Simulation summary

We ran r2SCAN on HSE06 geometries on the C_Si-Si_C associate in 4H-silicon carbide (4H polytype, charge +1, spin 1/2, on the hexagonal site of C and the quasi-cubic site of Si, about Cs symmetry, nucleus: C with 3 C at 1.64 to 1.65 Å and 1 Si at 1.84 Å, part of the defect, 1.84 Å from the atom with the most spin) and found that its Voronoi spin population of the atom is -0.001 electrons.